Simulation summary

When the reaction Hf(NMe2)4 → HfC8H24N4(H)* (in which the surface's O-H bond parts, with what it took from the surface in brackets; Hf(NMe2)4 = tetrakis(dimethylamido)hafnium) at a full inhibitor layer of butyltrihydroxysilane (bound by Si(nBu)(OH)3 + OH* → SiC4H11O3* + H2O; 4.2 per nm²), less one molecule per cell, on amorphous HfO$_2$ with 6.7×10¹⁴ OH/cm² (10 Pa gas pressure, 1.19 nm² cell) is calculated with transition-state theory on optB88-vdW//r²SCAN+rVV10 (remark: not checked against measurements; from a constrained structure, not a true saddle; one patch of a glass that a learned potential made; the reference layer relaxed to a lower form; with estimated vibrations), the log10 k$_{fwd}$ (k$_{fwd}$ in s⁻¹, adsorbed reactant) at 250 °C is 7.2.
When the reaction Hf(MeCp)2Me2 → C14H19Hf* + H* (by C-H scission, with the H going to the surface's N; Hf(MeCp)2Me2 = dimethylbis(methylcyclopentadienyl)hafnium) on clean TiN(100) (10 Pa gas pressure, 1.78 nm² cell) is calculated with transition-state theory on optB88-vdW//r²SCAN+rVV10 (remark: r2SCAN+rVV10 missed its lab check on sticking probabilities; with estimated vibrations), the log10 k$_{fwd}$ (k$_{fwd}$ in s⁻¹, adsorbed reactant) at 250 °C is 1.1.
When the reaction Si(OH)(OtBu)3 → Si(OtBu)3* + OH* (Si(OH)(OtBu)3 = tris(tert-butoxy)(hydroxy)silane) at a full inhibitor layer of butanethiol (bound by BuSH → C4H9S* + ½ H2; 6.1 per nm²), less one molecule per cell, on bare W(110) (1.48 nm² cell, gas at 10 Pa) is calculated with transition-state theory on rev-vdW-DF2//r²SCAN+rVV10 (remark: not checked against measurements; a surface atom is drawn up, over an unknown barrier; from a constrained structure, not a true saddle; its electronic state is in doubt; the reference layer relaxed to a lower form; with estimated vibrations), the log10 k$_{fwd}$ (k$_{fwd}$ in s⁻¹, adsorbed reactant) at 250 °C is -60.0.
We ran transition-state theory on rev-vdW-DF2//r²SCAN+rVV10 on the reaction RuCpEt(CO)2 → Ru(C5H5)Et(CO)* + CO* (RuCpEt(CO)2 = dicarbonyl(cyclopentadienyl)(ethyl)ruthenium) at a full inhibitor layer of butanethiol (bound by BuSH → C4H9S* + ½ H2; 5.7 per nm²), less one molecule per cell, on clean ruthenium (0001) surface (10 Pa gas pressure, 1.57 nm² cell) (remark: not checked against measurements; from a constrained structure, not a true saddle; the inhibitors move aside, over an unknown barrier; the top may be a constrained point on the way into the layer; with estimated vibrations) and found that its log10 k$_{fwd}$ (k$_{fwd}$ in s⁻¹, adsorbed reactant) at 250 °C is -4.1.